Within DFT (r2SCAN), Mn3Co3Ga2 (space group Pmmm) is found to have a mean energy of a set of vacancies of 1.28 eV.

Within DFT (r2SCAN), MnAl2 (space group P4/mmm) is found to have a mean energy of a set of vacancies of 2.10 eV.

Within DFT (r2SCAN), Ti2CuSi2 (space group P4/mbm, tetragonal) is found to have a mean energy of a set of vacancies of 1.50 eV.

Within DFT (r2SCAN), LaGaAl (space group I41md, tetragonal) is found to have a mean energy of a set of vacancies of 2.09 eV.

B2 CoAl was studied in DFT (r2SCAN), where its mean energy of a set of vacancies equals 1.71 eV.

Within DFT (r2SCAN), α-ZrSi (space group Pnma, orthorhombic) is found to have a mean energy of a set of vacancies of 2.49 eV.

UCoGa (space group P-62m, hexagonal) was studied in DFT (r2SCAN), where its mean energy of a set of vacancies equals 1.98 eV.

Within DFT (r2SCAN), Cu2HfGa (space group P63/mmc, hexagonal) is found to have a mean energy of a set of vacancies of 1.63 eV.

ErTiSi (space group P4/nmm) was studied in DFT (r2SCAN), where its mean energy of a set of vacancies equals 2.54 eV.

KSrBi2 (space group P4/mmm) was studied in DFT (r2SCAN), where its mean energy of a set of vacancies equals 0.85 eV.

Tm4Co2Cd3 (space group P2/m, monoclinic) was studied in DFT (r2SCAN), where its mean energy of a set of vacancies equals 1.34 eV.

Within DFT (r2SCAN), Co2Ni13 (space group P-1) is found to have a mean energy of a set of vacancies of 1.54 eV.